First-principles data

When amorphous zirconium lanthanum hafnium oxynitride (Zr0.38La0.34Hf0.28O1.177N0.435) is calculated with DFT-r2SCAN (remark: a learned potential made the glass), the εs is 25.2. When amorphous Ge–Te–S (46 at.% Ge, 14 at.% Te and 40 at.% S) is calculated with DFT-r2SCAN (remark: a learned potential made the glass), the εs is 19.1. We ran DFT-r2SCAN on amorphous Hf0.6Ba0.35Sc0.05Ox (remark: a learned potential made the glass) and found that its εs is 17.4. We ran DFT-r2SCAN on amorphous Ge–As–Te (32 at.% Ge, 25 at.% As and 43 at.% Te) (remark: a learned potential made the glass) and found that its εs is 23.1. We ran DFT-r2SCAN on amorphous Si–Se (46 at.% Si and 54 at.% Se) (remark: a learned potential made the glass) and found that its εs is 7.50. We ran DFT-r2SCAN on amorphous Zr66Si15Al10Ti9 oxide (remark: a learned potential made the glass) and found that its εs is 17.5. When amorphous Ge–Si–Se–S (23 at.% Ge, 29 at.% Si, 24 at.% Se and 24 at.% S) is calculated with DFT-r2SCAN (remark: a learned potential made the glass), the εs is 9.59. When amorphous hafnium lanthanum scandium oxynitride (Hf0.51La0.29Sc0.2O0.702N0.702) is calculated with DFT-r2SCAN (remark: a learned potential made the glass), the εs is 24.9. When amorphous silicon barium aluminum oxynitride (Si0.75Ba0.15Al0.1O1.4N0.267) is calculated with DFT-r2SCAN (remark: a learned potential made the glass), the εs is 6.72. We ran DFT-r2SCAN on amorphous Ge–As–Sb–Te (32 at.% Ge, 11 at.% As, 19 at.% Sb and 38 at.% Te) (remark: a learned potential made the glass) and found that its εs is 25.8. We ran DFT-r2SCAN on amorphous aluminum lanthanum oxynitride (Al0.66La0.34O0.644N0.571) (remark: a learned potential made the glass) and found that its εs is 16.6. We ran DFT-r2SCAN on amorphous Al0.51Si0.49Ox (remark: a learned potential made the glass) and found that its εs is 6.16.